Computed values

Pt3Rh [Pm-3m] by optB86b-vdW → volume 15 Å³ per atom